Calculated properties

Pb3CdSe4 (space group I4/mmm), I4mm configuration by GFN1-xTB (tight binding) -> ΔE vs. P4/mmm order -14.70 meV per atom
Mg3NbIr4 (space group I4/mmm) by HSE06 (remark: doubtful: it includes the strain energy of another functional's geometry) -> ΔE vs. P4/mmm order 24.32 meV per atom
InGaAs2 (space group R-3m) by OFR2 (remark: doubtful: it includes the strain energy of another functional's geometry) -> ΔE vs. P4/mmm order -30.55 meV per atom
Pb4SSeTe2 (space group P4mm) by r2SCAN -> ΔE vs. P4/mmm order -21.09 meV per atom
Ba3CaS4 (space group I4/mmm) by PBEsol -> ΔE vs. P4/mmm order -4.000 meV per atom
Fe2Pd9Bi (space group I4/mmm), I4/mmm-type order, 67% pairs of dissimilar atoms by PBEsol (remark: not the ground state) -> ΔE vs. P4/mmm order 16.53 meV per atom, Poisson's ratio (Hill) 0.352, polycrystalline longitudinal elastic wave velocity v_l 4.704 km/s, transverse wave speed c_T in a polycrystalline solid 2.249 km/s, θ_D from elastic constants 305.6 K
Co2NiIn3 (space group I4/mmm), I4/mmm-type order, 67% pairs of dissimilar atoms by MS1 (remark: doubtful: it includes the strain energy of another functional's geometry) -> ΔE vs. P4/mmm order -25.89 meV per atom
Ti3Ru2Cu (space group I4/mmm), I4/mmm order with 67% unlike pairs by LDA (remark: doubtful: it includes the strain energy of another functional's geometry) -> ΔE vs. P4/mmm order 20.59 meV per atom
ScAu6Zn (space group C2/m), C2/m configuration by r2SCAN (remark: doubtful: it includes the strain energy of another functional's geometry) -> ΔE vs. P4/mmm order 2.398 meV per atom
Sc4IrCu3 (space group I4/mmm), I4/mmm-type order, 50% pairs of dissimilar atoms by HISS (remark: doubtful: it includes the strain energy of another functional's geometry) -> ΔE vs. P4/mmm order -4.398 meV per atom
PbPd6Bi (space group Cmmm), Cmmm configuration by HSE06 (remark: doubtful: it includes the strain energy of another functional's geometry) -> ΔE vs. P4/mmm order -0.004 meV per atom
Cu9In2Ge (space group I4/mmm), I4/mmm-type order, 56% pairs of dissimilar atoms by HSE06 (remark: doubtful: it includes the strain energy of another functional's geometry) -> ΔE vs. P4/mmm order 4.027 meV per atom
HfMn2Ni9 (space group I4/mmm), I4/mmm order with 67% unlike pairs by PBEsol -> ΔE vs. P4/mmm order 9.817 meV per atom, Poisson's ratio (Hill) 0.291, polycrystalline longitudinal elastic wave velocity v_l 5.796 km/s, transverse wave speed c_T in a polycrystalline solid 3.145 km/s, θ_D from elastic constants 465.0 K